First-principles data

When a single Pb adatom supported on a MoS₂ monolayer sheet is calculated with r2SCAN+rVV10, the distance to the closest S atom at the transition state for the easiest surface hop is 2.80 Å, the perpendicular height at the transition state for the most favourable hop, referenced to the clean surface's highest atom is 2.35 Å, the Bader partial charge at the lowest-barrier hop's transition state is 0.57 e and the absolute value of the Hirshfeld-projected spin moment on the adatom, easiest-hop TS is 0.99 Bohr magnetons. When a Zn atom (bonded to 4 O at 1.93 to 2.01 Å) (the higher in coupling of 2 such) in amorphous In-Ga-Zn oxide (In:Ga:Zn = 5:1:6) (defect-free, quenched sample 1) is calculated with LAK on r2SCAN geometries (remark: such values missed their lab check; a learned potential made the glass), the electric quadrupole interaction constant C_Q(⁶⁷Zn) is 27.4 MHz. When Si dangling bond with two Si and one O back bonds near the Si(001)/HfO₂ interface (0.4 Å into the Si from interface 1, the upper (001) face of Si against HfO2, total charge 0, reaction: Si• + HF → Si-F + H) is calculated with LC-ωPBE (remark: one path at one site in one model; the released atom ends up bonded, not free; an end point may not be fully relaxed; more than one step, with one saddle converged; not checked against measurements), the reverse barrier is 1.23 eV. We ran PBE0-D3(BJ) on r2SCAN+rVV10 geometries on the reaction Si-H + HF → Si-F + H2 of one molecule with one Si-H bond in Si₄₀C₄₄H₆₀ model of a-SiC:H at 42 at% H (at one 1.49 Å bond selected for a low transition-state energy, attacked Si coordinated by H (1.49 Å) and three C (1.86, 1.90 and 1.92 Å), leaving H by 1 Si) (remark: not checked against measurements; the glass is a bond-switching model) and found that its pre-reactive complex energy relative to the separated reactants (free molecule and empty glass) is -0.33 eV. When the second transition state in the aqueous cleavage of the Si-O bond of Si(OSiH3)3-OH (a cluster model of SiO2) by OH⁻ (3 further explicit waters, etchant at 1 mol/L, associative path; at this point: Si-O breaks and 2 H transfers) is calculated with B3LYP-D4/C-PCM, the distance between the central Si and the leaving O is 2.114 Å and the absolute value of the imaginary frequency is 202 cm-1. When off-center O on Si's site in TiSi (Pnma) is calculated with PBEsol + defect scattering theory (remark: not checked against measurements; only the initial slope, as a whole at.% may add far less), the orientationally averaged specific residual resistivity (dilute limit) is 33.8 μΩ cm per at.%. We ran r²SCAN on a single Cl-for-O substitution in an amorphous InGaZnO₄ model obtained by cooling at 3 K ps⁻¹ (O site originally coordinated by Ga (1.84 Å) and two In (2.06 and 2.12 Å)) (remark: a learned potential made the glass; not checked against measurements; one site in one model) and found that its O-vacancy filling reaction energy vs. ½Cl₂ (q_empty = 0, q_filled = +1, E_F at CBM, favorable below zero) is -1.69 eV and its O-vacancy filling reaction energy vs. ½Cl₂ (q_empty = +2, q_filled = +1, E_F at CBM, favorable below zero) is -1.39 eV. When an m-HfO₂ (001) slab in vacuum (P21/c, 6 cation layers) (with 3 adsorbed H₂O per face in a 26 Å² surface unit cell) is calculated with LDA on r2SCAN+rVV10 geometries (remark: the same calculation in r2SCAN+rVV10 missed its lab check), the surface formation energy (mean of both faces, relative to the crystal and free H2O at 0 K) is -1.06 J/m^2 and the ΔE per adsorbed H₂O with respect to the clean film (negative when adsorption is favored) is -1.673 eV. When an N atom (bonded to 4 Ga at 1.94 to 1.96 Å; 6.1 Å into the GaN from the interface at the N face (000-1) of GaN) in a stack of Al₀.₅Ga₀.₅N coherently grown on (0001)-oriented GaN is calculated with PBEsol ΔSCF on HSE06 geometries (remark: atoms' shifts narrowly missed their lab check; one small model of the interface; the alloy is an ordered stand-in), the N 1s core-level shift with respect to the mean binding energy in the GaN interior is 0.00 eV, the initial-state shift ΔE_B of the N 1s level relative to its mean in the interior of the GaN is 0.00 eV and the ΔBE(N 1s) from final-state screening (vs. GaN interior average) is 0.00 eV. When bis(2,4-dimethylpentadienyl)ruthenium adsorbed on W (110), bare (cell footprint 1.13 nm², gas pressure set to 10 Pa) is calculated with transition-state theory on r2SCAN+rVV10 (remark: crowded by its periodic images; the adsorbed molecule has a nearly broken bond), the log10 of the equilibrium site occupancy (fraction of sites) by the intact molecule at 250 °C, neglecting reactions is 0.0. We ran DD-PBE0 on r2SCAN geometries on an added Al atom in a-SiN:H (H content 20 at.%) (ensemble mean over amorphous models, lowest-energy site in each) (remark: not checked against measurements; the glass is a bond-switching model; an electronic state is unsure; charge or spin leaves the guest in some cells; the guest binds to a flaw of the glass in some cells) and found that its charge-state transition level (0/+1) referenced to the VBM is 4.23 eV. When gaseous Ni(OH)(acac)⁻ (doublet, anion of: (acetylacetonato)(hydroxo)nickel) is calculated with ωB97X-D3(BJ), the ZPE is 3.382 eV. When O at the Mo(110)/Si-terminated 3C-SiC(111) coincidence interface (area per solute 0.84 nm², supercell with 6:5 surface cells, rotation angle 19.5°, in-plane strains in SiC of 2.3% and 0.2%) is calculated with PBEsol (remark: not checked against measurements; an idealized interface, with no sites tried inside the SiC), the E_seg at the most stable segregation site, relative to an interstitial site in bulk Mo (negative if bound) is -2.09 eV. When the loosely packed step along the [112̄] direction on the (111) facet of cubic copper (Fm3̄m) (unreconstructed, monatomic step, from vicinal (465), terrace width 12.6 Å) is calculated with RPBE on rescaled PBEsol geometries (remark: such dipoles came out smaller than the few measured ones), the step dipole per period along the edge (positive values lower the work function) is 0.257 D. We ran PBE0-D3(BJ) on r2SCAN+rVV10 geometries on the reaction Si-O + NH3 → Si-NH2 + H-O of one molecule with one Si-O bond in SiO₂ (amorphous, ordinary density, from bond switching) (representative scissile bond of 1.62 Å, attacked Si center 4-fold coordinated by O, departing O 2-fold by Si with a bond angle of 157°) (remark: not checked against measurements; the glass is a bond-switching model) and found that its pre-reactive complex energy relative to the separated reactants (free molecule and empty glass) is -0.20 eV. When gaseous W(OSi(CH3)(OSiH3)2)Cl4 is calculated with ωB97X-D3(BJ), the total dipole moment is 3.82 D. When hexagonal Zr₅AgIn₃ (P6₃/mcm) (r2SCAN-optimized geometry) is calculated with HSE06, the average carrier speed at the Fermi level is 3.71 ×10⁵ m/s. We ran r2SCAN ΔSCF on r2SCAN+rVV10 geometries on an O atom (bonded to C, and to 2 Rh of the surface) of intact adsorbed HCHO on bare (111)-oriented rhodium surface (θ = 1.01 nm⁻²) (remark: not checked against measurements) and found that its O 1s binding energy shift relative to O bonded to C in gas-phase HCHO (work function of the adsorbate-free surface added) is -3.85 eV, its O 1s XPS shift due to initial-state effects, relative to C-bound O in HCHO vapor, after adding the work function of the surface without adsorbate is 1.27 eV and its O 1s final-state shift (screening part only) vs. C-bonded O in HCHO(g), after adding the adsorbate-free surface work function is -5.12 eV. We ran r²SCAN on an O atom (bonded to 2 In and 1 Ga; 3.95 Å from the defect) at interstitial H (charge -1; as a hydroxyl; nearest metals Ga at 2.5 Å, In at 2.6 Å, Ga at 2.6 Å, In at 2.8 Å and Ga at 2.9 Å) in amorphous indium-gallium oxide (1:2 In:Ga) (remark: not checked against measurements; a learned potential made the glass; metals trap two of the electrons, and in HSE06 such forms are almost never as stable as charge +1; includes a lasting rearrangement of the glass; without the cell's charged background, about 0.2 eV higher per unit of positive charge; with the core hole its sign may differ) and found that its O 1s XPS binding energy shift (initial-state approximation) referenced to the mean of all O sites in the defect-free film is -0.19 eV and its initial-state ΔBE(O 1s) vs. the same atom without the defect is -0.14 eV. We ran r2SCAN+rVV10 on HI adsorbed on Ru(0001), with a quarter layer of O in hcp hollows (2×2) (coverage 0.99 per nm², intact) (remark: at best metastable, as a reacted form is lower in r2SCAN+rVV10) and found that its deformation energy of the substrate is 0.03 eV, its adsorbate strain energy (distortion/interaction analysis) is 0.01 eV, its interaction energy of the deformed adsorbate and surface is -1.08 eV, its nonlocal correlation contribution to the adsorption energy (dispersion) is -0.32 eV, its change in zero-point energy upon adsorption is 0.04 eV and its top harmonic vibrational wavenumber of the adsorbate is 2110 cm-1. When Al3Zr (I4/mmm) (0.2 at.% excess Zr, D023 structure) is calculated with PBEsol + transition-state theory with r2SCAN vibrations (remark: the same calculation in r2SCAN missed its lab check on diffusion in compounds; a lower path may exist), the diffusion activation energy Q of Al in the c direction at 300 °C (net atomic transport, not tracer) is 2.35 eV, the log10 D_Al (cm²/s) at 100 °C, ∥ c, net transport, not tracer is -33.9, the log10 D_Al (cm²/s) at 300 °C, ∥ c, net transport, not tracer is -22.8 and the log10 D_Al (cm²/s) at 400 °C, ∥ c, net transport, not tracer is -19.7. We ran HSE06 on Co on a lattice site (Co_Si) in diamond cubic silicon (Fd3̄m) (lowest-energy configuration for each charge state) and found that its charge-state transition level (−2/−1) referenced to the VBM is 0.92 eV, its pressure coefficient of the (-1/-2) transition level relative to the valence band maximum is 11 meV/GPa and its ∂(E_CBM − ε(-1/-2))/∂P is -28 meV/GPa. Measurements on Si (Fd-3m) find a defect level below the conduction band of 0.53 eV (for Co, acceptor, Co2- level). When Zn at the C position (Zn_C) in 3C-silicon carbide (F4̄3m) (1E20 defects/cm3 of charge +4, Zn shifted off its lattice site (interstitial-like, adjacent vacancy), phonon scattering by carriers not included) is calculated with HSE06 (partly with r2SCAN force constants) + T-matrix and Boltzmann transport (remark: the same calculation in r2SCAN missed its lab check on dopants that give free carriers; the defect's scattering is probably a little low; from a small supercell, whose images affect the defect strongly), the average phonon-defect scattering rate at 2 THz is 1.2 ns⁻¹, the average phonon-defect scattering rate at 3 THz is 66 ns⁻¹, the average phonon-defect scattering rate at 4 THz is 170 ns⁻¹, the average phonon-defect scattering rate at 6 THz is 110 ns⁻¹, the average phonon-defect scattering rate at 8 THz is 190 ns⁻¹ and the average phonon-defect scattering rate at 12 THz is 140 ns⁻¹. When the aqueous cleavage of the Si-O bond of SiH-O at a corner of the cage Si4O6, whose other corners bear H (a cluster model of hydrogen silsesquioxane) by H3PO4 (3 further explicit waters, etchant at 1 mol/L, associative path) is calculated with ωB97M-V/SMD//B3LYP-D4 (remark: this method missed its lab check), the electronic energy of the pre-reaction complex with respect to the separated reactants is -34.3 kJ/mol, the electronic energy change from the separated reactants to the first transition state (forming the Si-O bond) is -30.9 kJ/mol, the electronic energy of the intermediate (IM, adduct) relative to the separated-reactant asymptote is -28.2 kJ/mol, the electronic energy of the second transition state (Si–O bond breaking with 2 hydrogen transfers) with respect to the isolated reactants is -14.5 kJ/mol and the ΔE_elec of the product complex vs. separated reactants is -110.3 kJ/mol. We ran HSE06 on Ge at the N position (Ge_N) in wurtzite aluminum nitride (P6₃mc) (lowest-energy configuration for each charge state) (remark: not checked against measurements) and found that its min eig(P_ij), elastic dipole tensor, q = -1, E_F − E_VBM = 0 (positive for expansion) is 19.0 eV, its intermediate principal component of the defect elastic dipole in charge state -1, Fermi energy at the valence-band maximum, positive for a defect that expands the host is 31.1 eV and its largest principal value of the elastic dipole tensor in charge state -1 with the Fermi level at the VBM (positive for lattice expansion) is 31.1 eV. When a short-circuited SrVO₃/PbTiO₃/SrVO₃ (001) capacitor with a tetragonal P4mm film and SrO-terminated electrodes (t_FE = 17 cation layers, TiO₂-terminated, cubic perovskite SrVO₃ strained to the FE lattice, sharp interfaces, single domain) is calculated with HSE06 band edges on the r2SCAN+rVV10 line-up (remark: this method missed its lab check; sensitive to spin; carriers spilled into the film in r2SCAN+rVV10, so barriers and fields reflect a pinned band edge, not the interface), the Schottky barrier for electrons Φ_Bn (P away from the contact) is 1.32 eV, the electron SBH at the interface on the head side of the polarization vector is -0.05 eV, the hole Schottky barrier height with polarization pointing away from the interface is 1.54 eV and the φ_Bp at the interface where P points from the film into the electrode is 2.91 eV. We ran r²SCAN on NiSi (MnP prototype), (011) twin boundary, C interstitial (1 solute atom per 0.66 nm²) (remark: not checked against measurements) and found that its effect of solute on work of separation, per solute atom, Rice-Wang (positive = cohesion-enhancing, negative = embrittling), ground-state solute site on either fracture surface is -1.18 eV, its work of separation with solute minus that without, per area (solute at the most stable site of either fracture surface) is -0.28 J/m^2 and its FS segregation energy of the solute from an interstitial site in bulk NiSi, minimum-energy site on either fracture surface (negative = bound) is -1.84 eV. We ran r2SCAN + transition-state theory with a kT/h prefactor on a Ga dangling bond (backed by three N) near the interface of Al2O3 on Al0.25Ga0.75N(0001) (0.9 Å into the Al0.25Ga0.75N from interface 1, the Ga face, (0001), of Al0.25Ga0.75N against Al2O3, total charge 0, reaction: Ga• + HCl → Ga-Cl + H) (remark: one path at one site in one model; the released atom ends up bonded, not free; not checked against measurements) and found that its log10 k_r (s⁻¹, ZPE-corrected, T = 125 °C) is 4.0 and its log10 k_r (s⁻¹, ZPE-corrected, T = 400 °C) is 7.9. We ran transition-state theory on r2SCAN+rVV10 on the reaction [C6H6N]* + MoCl5 → Cl* + [C6H6N]MoCl4 at a full inhibitor layer of aniline (bound by aniline + OH* → C6H6N* + H2O; 2.7 per nm²) on amorphous TiO₂ with 4.1 OH/nm² (cell footprint 1.46 nm², gas pressure set to 10 Pa) (remark: not checked against measurements; from a constrained structure, not a true saddle; in the adsorbed product the ligand only bridges to the surface; one patch of a glass that a learned potential made; the products lie above the transition state; with estimated vibrations) and found that its log10 of the back-reaction rate constant in s⁻¹ at 400 °C is 11.7. When Li on Ga's site next to Si on Ga's site in wurtzite GaN (P63mc) (charge -1, Cs symmetry, local vibrational mode: the 3rd highest of 5 found about its light atoms) is calculated with RPBE at r2SCAN's lattice (remark: further local modes may be missing; may lie within the host's longitudinal optical band), the harmonic frequency is 752 cm-1. When cyclo[CH2CH2CH2CH2CH2] adsorbed on Al/Co-terminated CoAl(110) is calculated with detailed balance with unit sticking on r2SCAN+rVV10//rev-vdW-DF2 (remark: the same calculation in rev-vdW-DF2 missed its lab check on binding energies; the slab's lower magnetic state isn't used), the log10 of the rate constant for desorption in s⁻¹ at 200 °C is 9.8, the log10 of the rate constant for desorption in s⁻¹ at 300 °C is 10.9 and the log10 of the rate constant for desorption in s⁻¹ at 400 °C is 11.6. When O₃/β-Si₃N₄(0001) (clean surface) (adsorbed without dissociation, 0.67/nm²) is calculated with rev-vdW-DF2//r2SCAN+rVV10 (remark: not checked against measurements; the surface is metastable, as it has a lower form; at best metastable, as a reacted form is lower in r2SCAN+rVV10), the E_slab+ads − E_slab − E_ads,free is -3.05 eV.